Computed values

When MoO$_6$W (P4/n, #85) (uniaxial [100] strain of +1%) is calculated with PBEsol, the effective mass of electrons is 0.24 m_e.
We ran MACE-MPA-0+D3(BJ) (machine-learned potential) on GeO$_8$SiZr$_2$ (I$\bar{4}$, #82) and found that its E$_f$ is -3.03 eV/atom.